r2SCAN meta-GGA run on NiScC2 (P4/nmm) finished: atomic volume = 10.2 Å^3/atom
r2SCAN meta-GGA run on IrLaSe (P4/nmm) (remark: the magnetic order is undecided) finished: largest atomic magnetic moment = 0.79 μB, net magnetization = 0.13 T, abs((N_↑ − N_↓)/(N_↑ + N_↓)) at E_F = 45 %, magnetic energy difference ΔE = E_other − E_FM (lowest-energy other order) = -0.1 meV per magnetic atom
r2SCAN+rVV10 run on GaCu3Te2I2 (P-4m2) finished: density = 5.94 g/cm3, energy above the lowest-energy combination of other phases = 34 meV/atom, E_coh = 3.16 eV/atom
DFT (PBEsol) run on Sn2SrLi (Cmcm) finished: electrical resistivity at 300 K = 33.1 μΩ-cm
r2SCAN meta-GGA run on AlBe2La (R3m) finished: calculated band gap E_g = 0.00 eV
DFT (PBEsol) run on Sc2CSb (P63/mmc) finished: phonon-limited electrical resistivity at room temperature in the lowest-resistivity direction = 19.00 μΩ-cm, electrical resistivity anisotropy ratio (max/min) = 8.57, phonon contribution to the electrical resistivity at 77 K (Ziman formula) = 5.49 μΩ-cm, phonon-limited (1/ρ)(dρ/dT) at room temperature = 0.354 % per K, electron mean free time in the Drude model at room temperature = 9.5 fs, ħω_p (PBEsol) = 4.38 eV
PBEsol with the coupling to phonons run on BeCu3Li2 (P4/mmm) finished: γ = 5.82 mJ/(mol K²)
r2SCAN+rVV10 run on Zr2Ba3Te2S5 (I4/mmm) finished: formation energy per atom = -2.08 eV/atom
r2SCAN meta-GGA run on ScCsTe3 (Cmcm) finished: magnetization M = 0.00 μB per atom
Boltzmann equation in PET-MAD, on a structure that the potential relaxed and DFT didn't run on FePSe (P2_12_12), temperature: 300 finished: proportion of lattice thermal conductivity due to interband phonon tunnelling at room temperature (Boltzmann transport, machine-learned interatomic potential) = 0.0 %, fraction of the scattering of heat-carrying phonons arising from four-phonon (4ph) processes at room temperature in a Boltzmann transport calculation with a machine learning interatomic potential (MLIP) = 3 %, Λ at κ_cum/κ_L = 0.5 (MLP-based phonon BTE, 300 K) = 77.0 nm
r2SCAN meta-GGA run on Ti2KOS2 (P4/mmm) finished: density = 3.12 g/cm3, energy above the lowest-energy combination of other phases = 10 meV/atom, E_coh = 5.18 eV/atom, N(E_F) = 0.18 per eV per atom
r2SCAN meta-GGA run on Bi2Be2O5 (C2/c) finished: magnetization M = 0.00 μB per atom